At the scalar-relativistic MP2 level, a pair of neutral Al and Ni atoms in vacuum (collision: head-on, energy: CM frame, electronic state: lowest found) (remark: not checked against measurements; far from CCSD(T), as second order isn't enough) shows an internuclear separation at closest approach for E = 1 eV of 1.495 Å, an internuclear separation at closest approach for E = 3 eV of 1.440 Å and an internuclear separation at closest approach for E = 10 eV of 1.290 Å.
At the scalar-relativistic ωB97M-V level, a pair of neutral B atoms in vacuum (collision: head-on, energy: CM frame, electronic state: lowest found) (remark: not checked against measurements) shows an internuclear separation at closest approach for E = 1 eV of 1.161 Å, an internuclear separation at closest approach for E = 3 eV of 1.101 Å, an internuclear separation at closest approach for E = 10 eV of 0.957 Å, an internuclear separation at closest approach for E = 30 eV of 0.730 Å, an internuclear separation at closest approach for E = 100 eV of 0.4663 Å and an internuclear separation at closest approach for E = 300 eV of 0.2989 Å.
According to scalar-relativistic PBE0, a pair of neutral Cl and Co atoms in vacuum (collision: head-on, energy: CM frame, electronic state: lowest found) (remark: not checked against measurements) has an internuclear separation at closest approach for E = 1 eV of 1.558 Å, an internuclear separation at closest approach for E = 3 eV of 1.492 Å, an internuclear separation at closest approach for E = 10 eV of 1.343 Å, an internuclear separation at closest approach for E = 30 eV of 1.138 Å, an internuclear separation at closest approach for E = 100 eV of 0.884 Å and an internuclear separation at closest approach for E = 300 eV of 0.687 Å.
According to scalar-relativistic CCSD(T), a pair of neutral Ti and Zr atoms in vacuum (collision: head-on, energy: CM frame, electronic state: lowest found) (remark: not checked against measurements) has an internuclear separation at closest approach for E = 10 eV of 1.473 Å, an internuclear separation at closest approach for E = 30 eV of 1.281 Å, an internuclear separation at closest approach for E = 100 eV of 1.034 Å, an internuclear separation at closest approach for E = 300 eV of 0.806 Å, an internuclear separation at closest approach for E = 1000 eV of 0.573 Å and an internuclear separation at closest approach for E = 3000 eV of 0.3939 Å.